## tetragonal O7 Sn2 Ta2 (space group I4₁md, tetragonal)
r²SCAN results
mass density: 7.76 g cm⁻³
E_hull (compound itself excluded from the hull): 103 meV per atom
cohesive energy per atom: 6.24 eV per atom
experiment: O7 Sn2 Ta2 (sukulaite, Fd-3m): density 8.33 g/cm³ (synthetic)

## monoclinic In1 Se2 Tl1 (space group C2/m, monoclinic)
r2SCAN+rVV10 results
ΔEf: -0.6 eV per atom

## tetragonal I2 Zn1 (space group I-42d, tetragonal)
r2SCAN+rVV10 results
average volume per atom: 36 Å3/atom

## d-type KCuF₃
r²SCAN results
ΔEf: -2.4 eV per atom

## tetragonal Cd1 Hg1 Se2 (space group P-4m2, tetragonal)
r2SCAN+rVV10 results
ΔEf: -0.5 eV per atom

## B2CN2 (space group Cm)
r2SCAN+rVV10 results
total magnetic moment per atom: 0.0 μB per atom

## tetragonal I1 O1 Sc1 (space group P4/nmm, tetragonal)
r2SCAN+rVV10 results
average volume per atom: 21 Å3/atom

## tetragonal Bi2 O3 S2 Th1 (space group P4/nmm, tetragonal)
r2SCAN+rVV10 results
smallest vertical gap to the next band up among states near the conduction band edge: 0.00 eV
smallest separation ΔE_min to the next band for near-edge hole states: 0.00 eV
max(⟨me*⟩, ⟨mh*⟩): 0.24 m₀